crystal & space group & experimental value & theory & calculated Eg [eV] \\
\hline
orthorhombic Cu2KNbSe4 & Ama2 & - & DFT-HSE06 & 2.2 \\
rhombohedral Al3O6Ru & R-3c & - & DFT-HSE06 & 2.4 \\
SrCaCoAlO5 & P212121 & - & DFT-HSE06 & 2.6 \\
Hf5Pb2B8 & C2/m & - & DFT-r2SCAN & 0.0 \\
LiGdMg2(BF4)8 & C2/m & - & DFT-HSE06 & 8.4 \\
tetragonal MgO6PbTe & P42nm & - & DFT-HSE06 & 2.0 \\
MoB6O12 & R-3 & - & DFT-HSE06 & 3.9 \\
cubic perovskite barium metatitanate & - & band gap = 3.41 eV (thermal gap from high-temperature equilibrium conductivity (above 600 C), conductivity minimum vs PO2) & r2SCAN+rVV10 & 2.2 \\